Computed values

Q: What does transition-state theory on PBEsol with r2SCAN+rVV10's prefactor give for a single In adatom on monolayer MoTe2 (remark: the same calculation in r2SCAN+rVV10 missed its lab check on barriers; the program warned about an electronic state)?
A: The Γ_hop per path in the easiest direction at 25 °C is 1.5e+10 s⁻¹ and the Γ_hop per path in the easiest direction at 100 °C is 3.8e+10 s⁻¹.

Task: estimate the DFT (PBEsol) result for a cluster of 5 Ni atoms on the clean rutile TiO2(110) surface (unreacted with the surface) (remark: the same calculation in r2SCAN+rVV10 missed its lab check; the program warned about an electronic state; depends on the slab's thickness).
Answer: ΔE(upright or heaped − flat-lying) -0.96 eV

Q: What does rev-vdW-DF2 give for the reaction Ni(iPr-amd)2* → Ni(CH3CH(CH2)NC(CH3)NCH(CH3)CH3)(iPr-amd)* + H* on Al/Ni-terminated NiAl(110) precovered with 8.5 H per nm² (1.64 nm² cell, iPr-amd: N,N'-diisopropylacetamidinate) (remark: this method missed its lab check on clean surfaces' barriers; the barrier may be too low, as DFT didn't follow the whole path)?
A: The forward activation barrier from the adsorbed reactant is 1.14 eV.

Task: estimate the DFT (PBEsol) result for diffusion of Al along the Σ11 (113)[1-10] symmetric tilt GB in fcc Ir (remark: the same calculation in r2SCAN missed its lab check).
Answer: E_segr vs the solute in its ground-state site in bulk Ir (<0 = bound) -0.23 eV

Task: estimate the r2SCAN+rVV10 result for the reaction SiH3Cl(g) → SiH2Cl* + H* (dissociative adsorption) at two top atoms that face each other across a trough (bare Si and bare Si) on otherwise H-covered Si(110) (1.25 nm² cell) (remark: this method missed its lab check on barriers).
Answer: activation energy from the adsorbed state 0.16 eV, relative energy of the transition state (zero = separated reactants) -0.08 eV, Ea,rev 2.34 eV and maximum uphill energy along the reaction pathway, from any state to any later one 0.16 eV

Task: estimate the r2SCAN+rVV10 on rev-vdW-DF2 geometries result for an ordered monolayer of the phosphonic acid C18H39O3P (R-PO(OH)2 → RPO3* + H2, R = octadecyl) on bare (0001)-oriented ruthenium surface (3.97 molecules per nm², 1 per cell) (remark: not checked against measurements).
Answer: reaction energy per molecule relative to the uncoated surface and gas-phase molecules (negative = favorable) -3.64 eV and work function of the unfunctionalized surface 5.17 eV

Q: What does RPBE give for Zn at the Σ27 (115) symmetric tilt grain boundary (tilt axis [1-10]) in fcc Cu (one solute atom per 1.00 nm²) (remark: the same calculation in r2SCAN missed its lab check)?
A: The segregation energy at the most stable site, relative to a substitutional site in bulk Cu (negative = favorable segregation) is -0.09 eV.

Task: estimate the ωB97M-V//ωB97X-D3(BJ) result for the gas-phase dissociation Mg(NH2)(NHtBu)⁺ → Mg(NHtBu) + NH2⁺ (remark: not checked against measurements).
Answer: dissociation energy D_0 7.29 eV

Task: estimate the PBEsol ΔSCF on r2SCAN+rVV10 geometries result for a surface Hf atom (bonded to 4 O and 2 F, and to O of the adsorbate; 1.0 Å below the adsorbate-free surface's top heavy atom) beside intact adsorbed acetic acid on fluorinated m-HfO2(001) with 7.6 bridging F/nm² (coverage 0.95 per nm²) (remark: its lab check passed, but had no case like this; one of several forms of this termination; the surface is metastable, as it has a lower form; less sure for a transition metal in a compound).
Answer: XPS chemical shift of Hf 4f7/2 from the substrate component 0.28 eV

Task: estimate the r2SCAN on HSE06 geometries result for an aluminum-on-silicon substitution next to an aluminum-on-silicon substitution in 4H-SiC (P6_3mc) (4H polytype, charge 0, spin 1, on the quasi-cubic site of Si and the quasi-cubic site of Si, about Cs symmetry) (remark: such values missed their lab check; the ground state is unsure; probably depends on the cell's size; not corrected for spin contamination; values under 150 MHz may be the supercell's).
Answer: spin-spin contribution to the zero-field splitting D 1285 MHz and magnitude of the transverse zero-field splitting from dipolar spin-spin coupling alone 82 MHz

Q: What does DFT (r2SCAN) give for Cu on Al's site in rhombohedral LaAlO3 (R-3c) (net spin 1 μB at charge +1 and 2 μB at charge 0) (remark: such values missed their lab check)?
A: The 1D effective phonon energy ħΩ, charge +1, +1/0 CCD is 32 meV, the relaxation energy in charge state 0, from the equilibrium geometry of charge state +1 is 0.68 eV, the Huang–Rhys factor in charge state 0, starting from the geometry of charge state +1 is 13, the 1D effective phonon energy ħΩ, charge 0, +1/0 CCD is 41 meV and the spectral width of the emission at T = 0 K (e⁻ capture, initial q = +1) is 0.49 eV.

Task: estimate the ωB97X-D3(BJ) result for the gas-phase ligand-exchange reaction NiCl2 + SiH2I2 → NiClI + SiH2ClI.
Answer: length of the reacting Ni–Cl bond in the first reactant 2.07 angstrom, Mayer bond order in reactant 1 of the Ni–Cl bond involved in the reaction 1.15, Hirshfeld atomic charge on nickel in reactant 1 0.41 e, Si–I bond length (reacting bond, second reactant) 2.41 angstrom, Mayer's bond order for the reacting silicon-iodine bond in the second-listed reactant 1.18 and Hirshfeld charge on Si in the second reactant 0.24 e

Q: What does HSE06 ΔSCF on r2SCAN geometries give for an O atom (neighbours Ga at 1.84 Å (which has 4 O), In at 2.14 Å (5 O), In at 2.15 Å (6 O)) in amorphous In-Ga-O with In:Ga = 2:1 (defect-free, quenched sample 6) (remark: not checked against measurements; a learned potential made the glass)?
A: The ΔBE(O 1s) relative to the O mean in the defect-free film is -0.06 eV.

Task: estimate the LAK on r2SCAN geometries result for an O atom (bonded to 1 In and 2 Ga; to 2 In and 2 Ga without the defect; 2.29 Å from the defect) at an O vacancy holding one H (charge +1; as H on metal; the missing O was bonded to 2 In and 2 Ga; nearest metals Ga at 1.9 Å, Ga at 2.4 Å, In at 2.4 Å, In at 2.8 Å and In at 3.4 Å) in amorphous In-Ga-Zn oxide (In:Ga:Zn = 2:3:1) (remark: such values missed their lab check; a learned potential made the glass).
Answer: C_Q(¹⁷O) 5.25 MHz

Task: estimate the DFT (r2SCAN) result for Pd_Ti at the (111) CTB with a cation twin plane in TiN (Fm-3m) (remark: not checked against measurements; the reference site may not be converged; a lower structure may be missing).
Answer: segregation energy at the site closest to the fault plane (negative = bound) -0.535 eV and change in fault energy per 1% of sites, estimated for a dilute random solid solution 0.4 mJ/m²

Q: What does DD-PBE0 on r2SCAN geometries give for amorphous Si3N4 with one added Pt atom (charge 0, mean over cells' lowest sites) (remark: not checked against measurements; a learned potential made the glass; the guest binds to a flaw of the glass in some cells; the glass settled further in some cells)?
A: The solution energy with a gas-phase Pt atom as reference is -3.74 eV.